Calculated properties

Compound	System	Functional	Remark	Result
clean Si$_{0.5}$Ge$_{0.5}$(100) p(2x2) slab with tilted dimers	one impact of a neutral 50 eV Ar atom, tilted 75° from normal incidence, impact parameter 1.37 Å relative to Ge 1.4 Å under the top and 1.78 Å relative to Si 0.9 Å under the top, 0 K, depth referenced to the highest host atom (negative above)	r2SCAN molecular dynamics	one trajectory, not a mean	E$_{kin}$,slab(t = 25.9 fs) 0.00 eV; E$_{kin}$,slab(t = 30.1 fs) 0.00 eV; E$_{kin}$,slab(t = 72 fs) 0.02 eV; E$_{kin}$,slab(t = 99.5 fs) 0.98 eV; E$_{kin}$,slab(t = 111 fs) 1.64 eV; E$_{kin}$,slab(t = 158.6 fs) 1.21 eV
bare (100) face of Si with tilted dimers in p(2×2) periodicity	one impact of a neutral 25 eV Ar atom, incident 30° off normal, on a line 0.69 Å from Si at the top and 1.27 Å from Si 1.4 Å below the top, slab at 0 K, depth measured down from the highest host atom, negative above it	r2SCAN molecular dynamics	one trajectory, not a mean	E$_{kin}$,slab(t = 51.6 fs) 12.07 eV; E$_{kin}$,slab(t = 80.2 fs) 11.34 eV; E$_{kin}$,slab(t = 143.5 fs) 6.13 eV; E$_{kin}$,slab(t = 212.5 fs) 6.29 eV; E$_{kin}$,slab(t = 260.5 fs) 6.58 eV; E$_{kin}$,slab(t = 302.5 fs) 7.32 eV
chlorinated monoclinic HfO2(-111), with 2.3 terminal Cl and 6.9 bridging Cl per nm²	one impact of a neutral 15 eV Ar atom, incident along the normal, aimed at a point 0.1 Å from the middle of the widest gap between the top atoms, on a line that passes 0.14 Å from O 0.6 Å below the top and 1.89 Å from Hf 0.1 Å below the top, slab at 0 K, depths below the host's highest atom, negative above it	r2SCAN molecular dynamics	the total energy wasn't well conserved; one trajectory, not a mean	E$_{kin}$,slab(t = 309.3 fs) 6.61 eV
bare Ru(0001)	one impact of a neutral 5 eV H atom, incident along the normal, on a line that passes 0.77 Å from Ru at the top and 1.30 Å from Ru 2.0 Å below the top, slab at 0 K, depths below the host's highest atom, negative above it	r2SCAN molecular dynamics	one trajectory, not a mean; leaves out the loss to the electrons, which may be larger	E$_{kin}$,slab(t = 11.6 fs) 0.12 eV; E$_{kin}$,slab(t = 15 fs) 0.12 eV; E$_{kin}$,slab(t = 18.4 fs) 0.12 eV; E$_{kin}$,slab(t = 24.1 fs) 0.10 eV; E$_{kin}$,slab(t = 28.1 fs) 0.09 eV; E$_{kin}$,slab(t = 69.4 fs) 0.03 eV
reconstructed a-Al$_2$O$_3$ surface with F	one impact of a neutral 25 eV Ar atom, incidence ⊥ surface, F 1.32 Å off the incident axis at height 0.7 Å, Al 1.45 Å off it at depth 0.5 Å, slab T = 0 K, depth from the top host atom (+ below, − above)	r2SCAN molecular dynamics	one trajectory, not a mean; a learned potential made the glass	E$_{kin}$,slab(t = 194.5 fs) 7.08 eV
GaN (0001) bearing three Cl atoms for each four Ga atoms of the top layer	one impact of a neutral 25 eV Xe atom, incidence ⊥ surface, Cl 1.42 Å off the incident axis at height 1.8 Å, Ga 0.16 Å off it at depth 0.1 Å, slab T = 0 K, depth from the top host atom (+ below, − above)	r2SCAN molecular dynamics	one trajectory, not a mean	E$_{kin}$,slab(t = 78.9 fs) 8.64 eV; E$_{kin}$,slab(t = 87.4 fs) 9.49 eV; E$_{kin}$,slab(t = 154.3 fs) 8.81 eV; E$_{kin}$,slab(t = 275 fs) 9.26 eV; E$_{kin}$,slab(t = 381.7 fs) 8.51 eV; E$_{kin}$,slab(t = 440.6 fs) 8.94 eV
clean (110) surface of tungsten	one impact of a neutral 50 eV Ar atom, incidence angle 75° from the surface normal, impact parameters 1.79 and 1.24 Å to two top-layer W atoms, slab at 0 K, depth measured from the topmost host atom, positive inward	r2SCAN molecular dynamics	one trajectory, not a mean	E$_{kin}$,slab(t = 25.9 fs) 0.00 eV; E$_{kin}$,slab(t = 30.1 fs) 0.00 eV; E$_{kin}$,slab(t = 64 fs) 0.10 eV; E$_{kin}$,slab(t = 94 fs) 0.35 eV; E$_{kin}$,slab(t = 127.9 fs) 0.17 eV; E$_{kin}$,slab(t = 161.6 fs) 0.16 eV
bare α-quartz SiO$_2$(0001) with surface bonds closed into ≡Si–O–Si≡ bridges	one impact of a neutral 50 eV Ar atom, incident along the normal, aimed at a point 0.1 Å from the highest Si atom, on a line that passes 1.57 Å from O at the top and 1.51 Å from O 0.1 Å below the top, slab at 0 K, depths below the host's highest atom, negative above it	r2SCAN molecular dynamics	one trajectory, not a mean	E$_{kin}$,slab(t = 44.2 fs) 20.62 eV; E$_{kin}$,slab(t = 63.8 fs) 17.57 eV; E$_{kin}$,slab(t = 81.6 fs) 17.95 eV; E$_{kin}$,slab(t = 123.7 fs) 17.64 eV; E$_{kin}$,slab(t = 373.7 fs) 9.07 eV